Y-In compound YIn3 (space group C2/m), neutral indium-on-yttrium antisite (InY) (site 2 of 2), 36 atoms/cell by PBEsol -> average DOS within approximately ±0.4 eV of the Fermi level 0.427 states/eV per atom
Ir-Co-Ni compound Ir10CoNi (space group Cm) by r2SCAN -> average DOS within approximately ±0.4 eV of the Fermi level 1.154 states/eV per atom, spin polarization ratio near the Fermi energy -1.56 %, largest local spin magnetic moment μ_spin 2.051 μ_B
Ti2Ru3RhAl2 (space group Pmm2), neutral Rh vacancy, 32-atom cell by rVV10 -> average DOS within approximately ±0.4 eV of the Fermi level 0.378 states/eV per atom
ZrVGe (space group I4/mmm), Hf substituting for V, 1 in 10 by PBEsol -> average DOS within approximately ±0.4 eV of the Fermi level 0.631 states/eV per atom
Pd-Cu compound Pd7Cu5 (space group C2/m) by vdW-DF-cx -> average DOS within approximately ±0.4 eV of the Fermi level 1.043 states/eV per atom
Pt3Ag (space group I4/mmm) by HSE06 -> average DOS within approximately ±0.4 eV of the Fermi level 0.813 states/eV per atom
CV2 (space group P-3m1), Bi substituting for V, 8.33% Bi by mBEEF -> average DOS within approximately ±0.4 eV of the Fermi level 0.526 states/eV per atom
Y-Sc-Pt compound YSc2Pt9 (space group P4/mmm) by HISS -> average DOS within approximately ±0.4 eV of the Fermi level 0.507 states/eV per atom
mitrofanovite Pt3Te4 by r2SCAN+D3(BJ) -> average DOS within approximately ±0.4 eV of the Fermi level 0.312 states/eV per atom
strontium rhodium platinum nitride Sr2RhPtN (space group P4/mmm), arsenic dopant on a nitrogen site (AsN), 1 of 6 replaced by HSE06 -> average DOS within approximately ±0.4 eV of the Fermi level 0.238 states/eV per atom
Co-Pd-Ni compound CoPdNi2 (space group P4/mmm), manganese dopant on a cobalt site (MnCo), 1 of 8 replaced by r2SCAN -> average DOS within approximately ±0.4 eV of the Fermi level 0.975 states/eV per atom, spin polarization ratio near the Fermi energy -66.07 %, net μ_spin per cell 30.86 μ_B, largest local spin magnetic moment μ_spin 3.614 μ_B
tantalum vanadium tin sulfide TaV2SnS8 (space group P2/m) by r2SCAN+D3(BJ) -> average DOS within approximately ±0.4 eV of the Fermi level 0.358 states/eV per atom, spin polarization ratio near the Fermi energy 81.26 %, largest local spin magnetic moment μ_spin 1.595 μ_B
Zr-Au-Al compound Zr2AuAl3 (space group R-3m), neutral vacancy on the aluminum sublattice (VAl), 48 atoms/cell by r2SCAN -> average DOS within approximately ±0.4 eV of the Fermi level 0.713 states/eV per atom
Mg-Rh-Cu-Sn compound MgRhCuSn (space group F-43m) by rev-vdW-DF2 -> average DOS within approximately ±0.4 eV of the Fermi level 0.478 states/eV per atom
LuSi (space group P21/m) by HSE06 -> average DOS within approximately ±0.4 eV of the Fermi level 0.371 states/eV per atom, Hill shear modulus 74.72 GPa, isotropic Young's modulus in the Voigt–Reuss–Hill (VRH) scheme 179.5 GPa, Hill-averaged Poisson ratio 0.201, polycrystalline longitudinal sound velocity 4.881 km s⁻¹, vt (polycrystal) 2.985 km s⁻¹
Zr4SeS (space group C2/m) by PBEsol (remark: doubtful: the average over energy may be far from the value at the Fermi level itself, and can even change the other way) -> average DOS within approximately ±0.4 eV of the Fermi level 0.614 states/eV per atom